First-principles data

Formula	Symmetry	Case	Theory	Surface energy [J/m²]
(11-20)-oriented Al<sub>2</sub>BAs<sub>3</sub> surface	P3m1	film thickness 9.5 Å	PET-MAD-S 1.6 (machine-learned potential)	0.68
GeSi2N4	P21/m	(010) surface, 7.5 Å film	PET-OMat-S (machine-learned potential)	2.41